YScIn2N4 [Imma, #74], Imma order with 62% unlike pairs by MACE-MPA-0 (machine-learned potential) → E_f -0.8 eV per atom
delta-lithium aluminium oxide by TPSS → E_f -2.8 eV per atom; vs experimental value: LiAlO2 (phase not stated): formation enthalpy -1188.7 kJ/mol (298 K)
Nb5C2N3 [R-3m, #166] by PET-OMat-S (machine-learned potential) → E_f -0.8 eV per atom
eta-AuSn4 [Ccce, #68] by r²SCAN → E_f 0.0 eV per atom; vs experimental value: AuSn4 (η, Aea2): formation enthalpy -0.0802 eV/atom (273 K)
Pt7NiGe4Si4 [Pm, #6] by SCAN (remark: doubtful: it includes the strain energy of another functional's geometry) → E_f -0.6 eV per atom
SbNbSe4 [Cmmm] by GGA-PBE → E_f -0.3 eV per atom
Zn7S4Se3 [R3m, #160] by PET-OMat-S (machine-learned potential) → E_f -0.8 eV per atom
ordered IrNiGe0.5Si0.5 [P-6m2, #187] by MACE-MPA-0 (machine-learned potential) → E_f -0.3 eV per atom